Simulation summary

P42/mnm GeO2(110) on C2/m Ga4GeO8(001) | r2SCAN+rVV10 | work of separation 2.38 J/m² | shortest distance across 1.88 Å | interface dipole 0.496 eV
BiTeI on Bi2Se3 | HSE06 with r2SCAN's spin-orbit shift | theoretical lower sheet's gap 0.915 eV | theoretical upper sheet's gap 1.17 eV
MgZn4Se5 [P3m1, No. 156] | r²SCAN | shear modulus 26 GPa | Young's modulus 68 GPa
monolayer MoSe2 on V(110) | r2SCAN+rVV10 | unrelaxed work of separation 1.84 J/m² | spacing 2.25 Å | work function of the contact 4.92 eV | change of vacuum level on adding the sheet -0.357 eV
Mn6NiGaN2 [Fm-3m, No. 225] | r²SCAN | density 6.67 g/cm³ | energy above competing phases 22 meV/atom | cohesive energy 4.03 eV/atom | states at Fermi level 0.28 per eV per atom
Fm-3m Pd(100)/P2_1/c Bi2O3(10-1) interface | r2SCAN+rVV10 (remark: this method failed a lab check: work of separation) | work of separation 0.965 J/m²
I4_1/amd ScPO4(100)/P6_3/mmc MoSe2(0001) interface | r2SCAN+rVV10 | work of separation 0.338 J/m² | shortest distance across 3.09 Å | interface dipole 0.125 eV
P4_2/mnm TiO2(101)/P6_3/mmc SrAgP(10-12) interface | r2SCAN+rVV10 | work of separation 1.20 J/m² | shortest distance across 2.31 Å | interface dipole 1.16 eV